DFT results

Task: estimate the r2SCAN+rVV10 result for HBr-adsorbed a-InGaZnO4 (7.7 HBr/nm², initially bare surface) (1.16 nm² supercell) (remark: a rebuilt layer, which a real surface needn't reach; one patch of a glass that a learned potential made).
Answer: mean Bader charge before modification of surface O bonded to 1 H of the added atoms -1.25 e, mean atoms-in-molecules (AIM) Bader charge after the modification for surface O having 1 added H in its coordination shell -1.28 e, mean length of the intact back bonds to Ga, In, Zn before the modification (surface O bonded to 1 H of the added atoms) 1.952 Å and mean length of the intact back bonds to Ga, In, Zn after the modification (surface O bonded to 1 H of the added atoms) 2.032 Å

Task: estimate the PBEsol on HSE06 geometries result for the H-F pair (H_{i}–F_{i}) in alpha-quartz SiO2 (charge -1, spin 1/2, about C1 symmetry, nucleus: F with 1 Si at 1.70 Å, part of the defect, 2.55 Å from the atom with the most spin) (remark: this charge is never the stable one).
Answer: N↑ − N↓ in the atom's Voronoi cell 0.012 electrons

Task: estimate the DD-r2SCAN result for a monovacancy (VSi) in Si (most stable geometry for each charge state) (remark: the spin is unsure).
Answer: relaxation volume of the defect with charge -1, electron chemical potential at the VBM -20.6 Å³, defect relaxation volume in charge state -1 at E_F = E_CBM -17.9 Å³, lowest (most negative or least positive) strain derivative of the formation energy among defect orientations, (001) biaxial tension, charge state -1, Fermi level at the valence band maximum 78 meV/%, largest (most positive) strain derivative of the formation energy among defect orientations, (001) biaxial tension, charge state -1, Fermi level at the valence band maximum 328 meV/%, lowest slope of formation energy vs. tensile strain among defect orientations, uniaxial stress along [110], charge -1, Fermi level at the valence band maximum 37 meV/% and upper limit over orientations of the formation energy vs. tensile strain slope, uniaxial stress along [110], charge -1, Fermi energy at the valence band edge 232 meV/%

Task: estimate the RPBE//rev-vdW-DF2 result for the reaction Ru(EtCp)(dmpd)* → Ru(CH3C(CH)CHC(CH2)CH3)(EtCp)* + H* on Ru(0001) precovered with 7.5 NH per nm² (1.59 nm² cell, dmpd: 2,4-dimethylpentadienyl) (remark: it binds differently on the clean surface).
Answer: difference in gas-referenced transition-state energy between the covered and clean surfaces (covered − clean) 0.59 eV

Task: estimate the HISS result for Nb on Hf's site in monoclinic HfO2 in P21/c (net spin 1 μB at charge 0 and 2 μB at charge -1) (remark: this method missed its lab check).
Answer: ε(0/−1) − E_v 5.04 eV and E_c − ε(0/−1) 1.54 eV

Q: What does r2SCAN give for P at an interstitial site (P_{i}) in α-Si3N4 in P31c, No. 159 (remark: the spin is unsure; a lower state may be missing)?
A: The unpaired electron number in the q = +3 state is 0.0, the unpaired electron number in the q = +2 state is 1, the unpaired electron number in the q = +1 state is 0.0, the unpaired electron number in the q = 0 state is 1, the unpaired electron number in the q = -1 state is 0.0 and the unpaired electron number in the q = -3 state is 0.0.